Crystal, Case, Theory, Remark, Isotropic ²⁷Al hyperfine coupling a [MHz], Axial ²⁷Al hyperfine coupling b (A∥ = a + 2b) [MHz]
Al1 N1, "Si–Ti defect pair (Si_{Al}–Ti_{Al}), charge 0, spin 1, about C1 symmetry, nucleus: Al with 4 N at 1.85 to 1.91 Å, 2.95 Å from the atom with the most spin", PBEsol on HSE06 geometries, the isotropic part lacks core polarization, 11.8, 0.42